r2SCAN + SOC + Boltzmann transport with a constant mean free path predicts that Pt13In9 (C2/m) (r2SCAN structure, axes b < c < a) (remark: not checked against measurements) has a transverse orbital magnetoresistance Δρ/ρ (averaged over three axes, with field times mean free path at 100 T nm) of 2.9 %, a transverse orbital magnetoresistance Δρ/ρ (averaged over three axes, with field times mean free path at 1000 T nm) of 73 %, a longitudinal orbital magnetoresistance Δρ/ρ (averaged over three axes, with field times mean free path at 100 T nm) of 1.5 % and a longitudinal orbital magnetoresistance Δρ/ρ (averaged over three axes, with field times mean free path at 1000 T nm) of 24 %.
r2SCAN + SOC + Boltzmann transport with a constant mean free path predicts that LiMgAuSn (F-43m) (r2SCAN structure) (remark: not checked against measurements; the lattice has imaginary phonons at 295 K in one or more functionals) has a transverse orbital magnetoresistance Δρ/ρ (averaged over three axes, with field times mean free path at 100 T nm) of 2.2 %, a transverse orbital magnetoresistance Δρ/ρ (averaged over three axes, with field times mean free path at 1000 T nm) of 71 %, a longitudinal orbital magnetoresistance Δρ/ρ (averaged over three axes, with field times mean free path at 100 T nm) of 1.6 % and a longitudinal orbital magnetoresistance Δρ/ρ (averaged over three axes, with field times mean free path at 1000 T nm) of 23 %.